Simulation summary

Compound & Case & Method & Remark & U_eff (q = +1) [eV] \\
\hline
an O vacancy near the interface of SiO2 on the polar faces of 4H-SiC (model 3) & 2.7 Å into the amorphous SiO2 from interface 1, the Si face, (0001), of 4H-SiC against SiO2, at a site bonded to 2 Si & HISS & one site in one model; the same calculation in HSE06 missed its lab check & -1.03 \\